Task: estimate the HSE result for a substitutional Ru impurity at the Hf site (Ru_Hf) in monoclinic hafnium oxide [P2₁/c, No. 14] (spin magnetic moments of 3 and 2 μB in charge states +1 and 0, respectively).
Answer: (+1/0) level relative to the valence band maximum 1.78 eV and (+1/0) level's depth below the conduction band minimum 3.94 eV